Calculated properties

HISS gives a Si dangling bond (backed by three C) with added OH near the interface of nitrided SiO2 on the polar faces of 4H-SiC (0.7 Å deep on the 4H-SiC side of interface 1, nitrided SiO2/Si-face 4H-SiC(0001)) (remark: one site in one model; shallow levels aren't counted; a lower structure may be missing; its depth differs with its charge) a stable charge across the gap of 4H-SiC of 0.00 e.